First-principles data

[r2SCAN+rVV10] BiScIn2S6 in P21/m: effective mass of electrons at an angle of 8° to the crystallographic a axis = 0.46 m_e, electron effective mass along the b axis = 0.85 m_e, electron effective mass at 8° from the normal to the ab plane = 2.0 m_e
[r²SCAN] Cu5Ge2 in Cmcm: Cu–Ge nearest-neighbor distance = 2.41 Å, shortest Cu–Cu distance = 2.54 Å
[r²SCAN] Ti2Ni4GaAl in P-3m1: orbital-resolved DOS at E_F for Ti 3d (eV⁻¹ per Ti atom) = 0.99, orbital-resolved DOS at E_F for Ni 3d (eV⁻¹ per Ni atom) = 0.41, orbital-resolved DOS at E_F for Ga 4s (eV⁻¹ per Ga atom) = 0.020, orbital-resolved DOS at E_F for Ga 4p (eV⁻¹ per Ga atom) = 0.51, orbital-resolved DOS at E_F for Al 3p (eV⁻¹ per Al atom) = 0.56
[r²SCAN] Mg4AuSn3 in P4/mmm: formation energy per atom = -0.21 eV per atom
[r²SCAN] Sr2ScPt4Ge3 in P-4m2: λ_dip (reflectance) = 480 nm, reflectivity at the dip wavelength = 39 %
[r²SCAN] Ca2RhPtZn in Imm2: compression modulus = 85 GPa
[r2SCAN+U] KCaNpBr6 in P-31c: electric field gradient V_zz at K = 0.00 ×10²¹ V/m², electric field gradient V_zz at Ca = 0.27 ×10²¹ V/m², calcium electric field gradient (EFG) asymmetry parameter = 0.00, Ca quadrupolar coupling magnitude = 0.265 MHz, highest ν_NQR(Ca) = 0.057 MHz, electric field gradient V_zz at Br = -7.53 ×10²¹ V/m²
[r²SCAN] MgNiSn in Pnma: DOS(E_F) = 0.40 per eV per atom
[HSE06] C24H36N2O6 in P-1: calculated band-gap energy = 3.75 eV
[r2SCAN+U shifted to the HSE06 gap] BaV2F7 in P21/c: n(0) = 2.13, clamped-ion dielectric permittivity ε(∞) = 4.55, optical constant n at 589 nm = 1.21, double refraction at long wavelengths = 0.564, Δn(589 nm) = 0.472, absorption threshold for vertical transitions at α = 1 μm⁻¹ = 1.01 eV
[r2SCAN+rVV10] C16H14N2O4 in P-1: electric field gradient V_zz at N = -7.91 ×10²¹ V/m², nitrogen electric field gradient (EFG) asymmetry parameter = 0.25, N quadrupolar coupling magnitude = 3.91 MHz, highest ν_NQR(N) = 3.17 MHz
[r2SCAN+rVV10] C11H16O8 in P21: effective electron mass in the a direction = 5.7 m_e, electron effective mass along the b axis = 9.6 m_e